silanol-terminated alpha-cristobalite SiO<sub>2</sub> (101) surface, 4.9 OH nm⁻², all single silanols, etch step (*O)2SiF2 + HCl(g) → (*O)SiClF2 + *OH (HCl breaking the Si-O back bond; once the site has reacted with 1 HF), 1.63 nm² slab cell / RPBE//r2SCAN+rVV10 (remark: r2SCAN+rVV10 missed its lab check on barriers) / E<sub>a</sub> from the adsorbed state: 1.66 eV / transition state energy with respect to the separated reactants: 1.50 eV / transition-state energy relative to the final state, E<sub>TS</sub> − E<sub>FS</sub>: 0.87 eV
wurtzite GaN in P63mc, interstitial W, net spin 0 μB at charge +6 and 1 μB at charge +5, in a metastable form at charge +5 / DD-r2SCAN (remark: the same atoms are lower as another defect; an unsure charge correction; such values missed their lab check) / reorganisation energy λ for q = +6, starting at the q = +5 equilibrium geometry: 0.83 eV / Huang-Rhys parameter for charge state +6, from the relaxed geometry of charge state +5: 24 / energy of the effective phonon mode at charge +6, 1D configuration coordinate for the +6/+5 transition: 30 meV / reorganisation energy λ for q = +5, starting at the q = +6 equilibrium geometry: 0.72 eV / Huang-Rhys parameter for charge state +5, from the relaxed geometry of charge state +6: 22 / energy of the effective phonon mode at charge +5, 1D configuration coordinate for the +6/+5 transition: 28 meV
a-HfAl<sub>2</sub>O<sub>5</sub>, one H2O molecule / PBE0-D3(BJ) on r2SCAN+rVV10 geometries (remark: not checked against measurements; a learned potential made the glass; for the intact gas, which may also react with the glass; in some cells counted from a lower form of the glass) / dissolution energy at the most favourable site (referenced to the free gas, negative for binding, 5-cell median): -0.48 eV
[NbOF<sub>2</sub>(OH)<sub>2</sub>(H<sub>2</sub>O)]- in aqueous media, six-coordinate octahedral, total spin 0 / B3LYP-D4/C-PCM with 12 explicit outer waters / average bond distance r(Nb–F): 2.006 Å / Nb–oxo bond length (avg.): 1.750 Å / average Nb–OH bond length: 1.982 Å / average Nb–O distance to the coordinated water molecules: 2.370 Å / number of solute–H···OH₂ hydrogen bonds to the outer waters: 4 / number of H-bonds accepted from outer-shell waters: 6
lone Ru adatom at a square-microfaceted A step on Co(0001) / transition-state theory on r2SCAN+rVV10 with RPBE's prefactor (remark: this method missed its lab check on barriers; only a scale, as the barrier is under 3 kT) / jump rate per path parallel to the step at its foot, 400 °C: 1.6e+11 s⁻¹
underdense amorphous InGaZnO<sub>4</sub> of density 5.53 g/cm³, O atom (neighbours Zn at 1.92 Å (which has 5 O), In at 2.02 Å (5 O), In at 2.06 Å (4 O); 2.77 Å from the defect) at an O vacancy holding two H (charge 0; as two H on metals; the missing O was bonded to 1 In, 1 Ga and 1 Zn; nearest metals Zn at 2.6 Å, In at 2.6 Å, Ga at 2.7 Å, Zn at 2.9 Å and Zn at 3.2 Å) / LAK on r2SCAN geometries (remark: such values missed their lab check; a learned potential made the glass) / ¹⁷O quadrupole coupling constant (C_Q): 4.81 MHz / asymmetry η<sub>Q</sub> of the quadrupole coupling tensor: 0.13
clean (110) facet of W, full inhibitor layer of phenylphosphonic acid (bound by PhPO3H2 → PC6H6O3* + ½ H2), 1.48 nm² supercell, coverage of 2.0 molecules/nm² / RPBE//r2SCAN+rVV10 (remark: r2SCAN+rVV10 missed its lab check on layers' densities and losses) / total reaction energy of the layer divided by its number of molecules: -2.13 eV / adsorption reaction energy of the weakest-bound molecule in the layer (negative = exothermic): -1.48 eV
one zirconium atom incorporated on the molybdenum sublattice of tetragonal MoSi<sub>2</sub> at 1.1 Å below the silicon-terminated (112) face / r2SCAN+rVV10 on rescaled rev-vdW-DF2 geometries (remark: the same calculation in rev-vdW-DF2 missed its lab check on pure metals) / substitution energy E<sub>sub</sub> (Zr on the Mo site, elemental solid reference states): 0.36 eV / E<sub>segr</sub> from a like site at 5.0 Å depth to this site (negative if exothermic): -1.05 eV
cyclo[CH2CH2CHCHCH2CHCHCH] adsorbed on Rh(111) / RPBE//rev-vdW-DF2 (remark: the same calculation in rev-vdW-DF2 missed its lab check) / formation energy relative to CH<sub>4</sub>(g) and H<sub>2</sub>(g): 9.27 eV
metal–ferroelectric–metal stack (P4mm BaTiO<sub>3</sub> (001) film, NiAl (001) electrodes with Ni termination, short-circuited), 17 cation planes thick, ending in BaO, CsCl-type NiAl strained to fit the film, abrupt single-domain model, at the interface that the polarization points toward / r2SCAN+rVV10 (remark: not checked against measurements) / 2D density of Ba(film)···Ni(electrode) close contacts: 31.8 per nm² / d<sub>min</sub>(Ba_film–Ni_electrode): 2.94 Å / average Ba(film)–Ni(electrode) contact distance: 3.76 Å
gas-phase reaction PH2(NEt2) → PH + HNEt2 / PBE0-D3(BJ) / imaginary frequency of the transition state (absolute value): 1519 1/cm / d<sub>TS</sub>(P-H), breaking bond: 1.570 Å / d<sub>TS</sub>(P-N), breaking bond: 1.900 Å / d<sub>TS</sub>(N-H), forming bond: 1.319 Å
F-doped SnO<sub>2</sub> (P42/mnm, 2.08% of O sites substituted, 1.1×10²¹ cm⁻³), periodically doped with neutral impurities, r2SCAN cell parameters from before doping, excluding SOC / LAK on r2SCAN geometries (remark: the same calculation in HSE06 missed its lab check) / c-axis electron conductivity mass of the pristine host under equivalent rigid-band n-type doping: 0.358 m₀ / rigid-band optical mass m*<sub>opt</sub> perpendicular to c of the undoped crystal at matched electron density: 0.439 m₀
AlN (aluminum nitride), point defect P<sub>Al</sub>, charge -3, spin 1/2, about C1 symmetry, nucleus: N with 4 Al at 1.85 to 1.94 Å, 3.07 Å from the atom with the most spin / r2SCAN on HSE06 geometries (remark: this charge is never the stable one) / C<sub>Q</sub>(¹⁴N): -0.28 MHz / integrated spin magnetization in the atom's Voronoi volume: 0.043 electrons
m-hafnium oxide, point defect Se<sub>O</sub>, O site surrounded by 4 Hf atoms averaging 2.20 Å away, m<sub>tot</sub>(q = +4) = 0 μB, m<sub>tot</sub>(q = +3) = 1 μB, q = +3 not in its ground-state configuration / HISS (remark: it has rearranged away from the named sites; one charge is never the lowest (negative U); an unsure charge correction; such values missed their lab check) / reorganisation energy λ for q = +4, starting at the q = +3 equilibrium geometry: 2.38 eV / Huang-Rhys parameter for charge state +4, from the relaxed geometry of charge state +3: 55 / energy of the effective phonon mode at charge +4, 1D configuration coordinate for the +4/+3 transition: 41 meV / reorganisation energy λ for q = +3, starting at the q = +4 equilibrium geometry: 2.15 eV / Huang-Rhys parameter for charge state +3, from the relaxed geometry of charge state +4: 72 / energy of the effective phonon mode at charge +3, 1D configuration coordinate for the +4/+3 transition: 27 meV
Cp ligand loss from Al(CH<sub>3</sub>CH(CH<sub>2</sub>)CH<sub>3</sub>)(Cp)* to give Al(CH<sub>3</sub>CH(CH<sub>2</sub>)CH<sub>3</sub>)* and adsorbed Cp on Al/Ni-terminated NiAl(110) / harmonic transition-state theory on RPBE//rev-vdW-DF2 (remark: the saddle is mainly another motion than the bond's breaking) / log10 k<sub>fwd</sub> (s⁻¹) at 200 °C: 7.2 / log10 k<sub>fwd</sub> (s⁻¹) at 300 °C: 8.0 / log10 k<sub>fwd</sub> (s⁻¹) at 400 °C: 8.6 / log10 of the site-normalized backward rate constant in s⁻¹ at unit coverages, 300 °C: 9.1
Ag1 Lu1 Sn1 in No. 186, r²SCAN geometry / DFT-PBEsol / Sharvin conductance per unit area through the (0001) plane: 0.0968 ×10¹⁵ S/m² / Sharvin conductance per unit area through the (10-10) plane: 0.158 ×10¹⁵ S/m² / Sharvin conductance per unit area through the (11-20) plane: 0.163 ×10¹⁵ S/m² / Sharvin conductance per unit area through the (10-11) plane: 0.148 ×10¹⁵ S/m²
α-alumina in No. 167, point defect Os<sub>Al</sub>, N↑ − N↓ equivalent to 2 μB at q = +1 and 1 μB at q = 0 / DD-r2SCAN (remark: such values missed their lab check) / reorganisation energy λ for q = +1, starting at the q = 0 equilibrium geometry: 1.09 eV / Huang-Rhys parameter for charge state +1, from the relaxed geometry of charge state 0: 13 / energy of the effective phonon mode at charge +1, 1D configuration coordinate for the +1/0 transition: 79 meV / reorganisation energy λ for q = 0, starting at the q = +1 equilibrium geometry: 1.11 eV / Huang-Rhys parameter for charge state 0, from the relaxed geometry of charge state +1: 13 / energy of the effective phonon mode at charge 0, 1D configuration coordinate for the +1/0 transition: 78 meV
hydroxylated monoclinic ZrO2(-111), with 4.5 bridging OH per nm², tetrakis(dimethylamido)hafnium adsorbed on a full inhibitor layer of ethanol (bound by EtOH + OH* → C2H5O* + H2O; 4.5 per nm²), less one molecule per cell,, 1.33 nm² cell, gas at 10 Pa / transition-state theory on HSE06-D3(BJ)//r2SCAN+rVV10 (remark: not checked against measurements; with estimated vibrations) / log10 of the equilibrium fractional coverage by the intact molecule at 250 °C, ignoring reactions: -6.2
GaAs (gallium arsenide), point defect Sb<sub>Ga</sub>, charge 0, atom: Sb with 4 As at 2.69 to 2.74 Å, part of the defect / PBEsol ΔSCF on r2SCAN geometries (remark: such values missed their lab check, which had only other elements; one k-point can split like atoms by about 0.3 eV; less sure, as charge may have moved towards the hole) / Sb 3d core-level shift with respect to Sb_Ga in the +2 charge state: -1.47 eV
CaHfO<sub>3</sub> (perovskite), epitaxial (001) film, -1% in-plane biaxial strain, P21/m symmetry, axes a<sub>pc</sub> ≤ b<sub>pc</sub> / PBEsol on r2SCAN+rVV10 geometries (remark: this method missed its lab check) / optical dielectric constant ε<sub>opt</sub> (E ∥ a): 4.46 / relative permittivity at optical frequencies for E ∥ b: 4.39 / ε^∞_cc: 4.48
bare MgO(100), C atom (in C2H6N; bonded to 3 H and N; one of 2 alike) of the adsorbed product of the step SiMe3(NMe2) → SiMe3* + NMe2*, coverage 0.71 per nm² / HSE06 ΔSCF on r2SCAN+rVV10 geometries (remark: not checked against measurements; the product may have lower forms) / E<sub>B</sub>(C 1s) − E<sub>B</sub>(C 1s of C bonded to 3 H and one N in SiMe3(NMe2) gas): -2.27 eV
N(CH<sub>3</sub>)<sub>2</sub> adsorbed at the (011) face of PtSi with Si termination (axis convention b < a < c) / rev-vdW-DF2 / minimum adsorbate–surface N–Si distance: 1.72 Å / max. C-H bond length (adsorbate): 1.11 Å / internal C-N bond length of the adsorbate: 1.46 Å
O at an interstitial site in amorphous In-Ga-Zn oxide (In:Ga:Zn = 4:1:1 at. ratio), at a site where it rests at charge 0 as a peroxide ion, with O bonded to Ga at 1.89 Å, In at 2.26 Å, and O bonded to Zn at 1.98 Å, In at 2.21 Å, Ga at 2.21 Å / DFT-HSE06 (remark: a learned potential made the glass; not checked against measurements, and a related check on crystals missed; one site in one model; includes a lasting rearrangement of the glass) / (0/2-) defect level above the top of the valence band: 1.32 eV
a-In–Ga–Zn–O with cation ratio In:Ga:Zn = 1:3:6, O atom (bonded to 1 In, 1 Ga and 2 Zn; 2.61 Å from the defect) at an O vacancy holding two H (charge 0; as two H on metals; the missing O was bonded to 1 In, 1 Ga and 1 Zn; nearest metals Ga at 2.2 Å, Zn at 2.2 Å, In at 2.3 Å, Zn at 3.3 Å and Zn at 3.5 Å) / LAK on r2SCAN geometries (remark: such values missed their lab check; a learned potential made the glass) / ¹⁷O quadrupole coupling constant (C_Q): 2.79 MHz
In-Ga-O in the amorphous phase (In:Ga at. ratio 3:1), In atom (with a share of the trapped electrons; neighbours O at 2.08, 2.12, 2.27 and 2.29 Å; nearest metal In at 3.04 Å; 1.71 Å from the defect) at an O vacancy (charge 0; the missing O was bonded to 3 In; nearest metals In at 1.7 Å, In at 2.0 Å, In at 2.1 Å, In at 3.7 Å and In at 3.7 Å) / HSE06 ΔSCF on r2SCAN geometries (remark: not checked against measurements; a learned potential made the glass; the structure isn't a minimum in HSE06; it may ionize in a larger cell) / In 3d core-level shift (CLS) from the mean In binding energy in the pristine film: -0.55 eV
praseodymium-doped HfO<sub>2</sub>, monoclinic P21/c polymorph, 12.5% cation-site substitution, 3.12% of O sites vacant as compensation, cell and ions relaxed to zero stress, single Hf<sub>28</sub>Pr<sub>4</sub>O<sub>62</sub> SQS cell / r2SCAN+rVV10 / angle between the a and c axes of the monoclinic cell (β): 98.6 degrees / volume/cation: 35.48 Å^3
the aqueous cleavage of the Si-O bond of Si(OSi(OH)3)2(OH)-OSi(OH)3 (a cluster model of SiO2) by HF with H3O⁺, 3 further explicit waters, etchant at 1 mol/L, its parts already together, associative path / ωB97M-V/SMD//B3LYP-D4 (remark: this method missed its lab check) / Δ‡G at 25 °C (greatest increase from the reactants or any preceding local minimum): 63.9 kJ mol⁻¹ / log₁₀(k<sub>TST</sub>/s⁻¹) per bond (25 °C, [preassociated etchant] = 1 M): 1.6
single N-for-O substitution in amorphous-phase In<sub>2</sub>O<sub>3</sub>, in place of an O atom that was bonded to four In atoms at 2.06, 2.13, 2.21 and 2.44 Å / DFT-r2SCAN (remark: a learned potential made the glass; not checked against measurements, and a related check on crystals missed; one site in one model; in a larger cell the conduction band may take its electrons) / (1+/1-) defect level above the top of the valence band: 0.64 eV
Al at the coincidence interface of Ir(111) with β-Si3N4(0001), one solute atom per 1.60 nm², matched at 25:3 surface cells, rotated by 30°, Si3N4 strained by 3.2% and 3.2% / DFT-r2SCAN (remark: not checked against measurements; an idealized interface, with no sites tried inside the Si3N4) / E<sub>seg</sub> at the most favorable segregation site, relative to a substitutional site in bulk Ir (negative if bound): -0.68 eV
a free-standing (001) film of 6 cation layers cut from monoclinic (P21/c) HfO2, 2×1 cell, bare, doped with 2 Gd for Hf and 1 O vacancy per 53 Å² cell, dopants in the second cation layer / PBEsol on r2SCAN+rVV10 geometries (remark: the same calculation in r2SCAN+rVV10 missed its lab check; includes a move of the O vacancy to the surface; the doped film is only metastable with the dopants in the middle) / segregation energy relative to the film center (negative if favorable): -0.458 eV per Gd
electron-impact ion-pair formation from gas-phase SnF(OH)<sub>2</sub> giving Sn(OH)<sub>2</sub>⁺ and F⁻ / PBE0-D3(BJ)//ωB97X-D3(BJ) (remark: not checked against measurements) / thermochemical threshold E<sub>th</sub>(0 K): 8.98 eV
the gas-phase reaction AlCpI2 → AlCpI + I / r2SCAN+rVV10//PBE0-D3(BJ) (remark: not checked against measurements) / reaction enthalpy Δ<sub>r</sub>H at T = 298 K: 299.4 kJ mol⁻¹